Calculated properties

According to r2SCANh, Mg<sub>2</sub>Ga<sub>2</sub>(CN<sub>2</sub>)<sub>5</sub> [P1] has a calculated lowest direct bandgap of 4.31 eV, a calculated SOC-corrected band gap of 4.19 eV, a D<sub>calc</sub> of 2.56 g/cm3 and a formation energy ΔE<sub>cp</sub> relative to the most competing phases of 141 meV per atom.